Simulation summary

## CaPd2Ge2 (space group I4/mmm), wavelength: 633, thickness: 10
PBEsol, from the optical spectrum results
plasma energy of the free electrons: 5.40 eV